Ba<sub>3</sub>Sr<sub>4</sub>O<sub>7</sub> (Immm), calculated at 300 K | DFT-r2SCAN | median mean free path (MFP) of heat-conducting phonons 10 nm | median speed of heat-carrying phonons 2.5 km/s | median τ of heat-carrying phonons 4.1 ps
h-BN (P63/mmc), at 300 K | r2SCAN+rVV10 | median mean free path (MFP) of heat-conducting phonons 98 nm | median speed of heat-carrying phonons 11 km/s | median τ of heat-carrying phonons 7.5 ps
RbMn<sub>2</sub>Cl<sub>5</sub> (Cmcm), calculated at 300 K | r2SCAN+U+rVV10 | median mean free path (MFP) of heat-conducting phonons 14 nm | median speed of heat-carrying phonons 2.0 km/s | median τ of heat-carrying phonons 4.6 ps
CsGdHgSe<sub>3</sub> (Cmcm), calculated at 300 K | r2SCAN+rVV10 | median mean free path (MFP) of heat-conducting phonons 12 nm | median speed of heat-carrying phonons 1.4 km/s | median τ of heat-carrying phonons 10 ps
PdSO<sub>4</sub> (C2/c), calculated at 600 K | DFT-r2SCAN | median mean free path (MFP) of heat-conducting phonons 19 nm | median speed of heat-carrying phonons 2.7 km/s | median τ of heat-carrying phonons 6.6 ps
RbBe2PH2 (Cmcm), at 300 K | DFT-r2SCAN | median mean free path (MFP) of heat-conducting phonons 15 nm | median speed of heat-carrying phonons 3.5 km/s | median τ of heat-carrying phonons 3.6 ps
BaCaZnBi<sub>2</sub> (Cmc2<sub>1</sub>), calculated at 600 K | r2SCAN+rVV10 | median mean free path (MFP) of heat-conducting phonons 9.3 nm | median speed of heat-carrying phonons 1.5 km/s | median τ of heat-carrying phonons 5.9 ps
stannite-type ZnCu2GeS4, at 300 K | DFT-r2SCAN | median mean free path (MFP) of heat-conducting phonons 170 nm | median speed of heat-carrying phonons 2.8 km/s | median τ of heat-carrying phonons 60 ps